DFT results

Hg2ScBr5 (C2/m, #12)
functional: r²SCAN+rVV10
V/N: 30.0 A^3/atom

lithium aluminum disulfide (P212121, #19)
functional: r2SCAN
V/N: 20.5 A^3/atom